Computed values

formula, space group, method, colour CIELAB (L*), colour CIELAB (a*), colour CIELAB (b*), colour CIELAB (C*)
CaPdAgSn, F-43m, r2SCAN meta-GGA, 85, -9, 15, 17
AuIn7, Fm-3m, r2SCAN meta-GGA, 96, -1, 0.00, 1
Ba2AgGeSi2, Fmmm, r2SCAN meta-GGA, 71, -3, 3, 4
LaNi2Pt3, P6/mmm, r2SCAN meta-GGA, 82, 4, 2, 5
SrRh2Zn5, Immm, r2SCAN meta-GGA, 83, 2, 8, 8
Ti3Ni4Ge2Si2, Immm, r2SCAN meta-GGA, 78, 1, 6, 6
RbGaSnTe3, Cmcm, r2SCAN+rVV10, 65, 2, -2, 3
Zr3Au2Ga4, C2/m, r2SCAN meta-GGA, 76, 2, 0.00, 2
Nb8Zn, I4/mmm, r2SCAN meta-GGA, 83, -1, 7, 7
Hf2AlSi, Amm2, r2SCAN meta-GGA, 74, -1, 1, 1
Ca6Zn5Si, Cmmm, r2SCAN meta-GGA, 79, 0.00, 1, 1
Sc6Ag5Bi, Immm, r2SCAN meta-GGA, 70, 1, 2, 2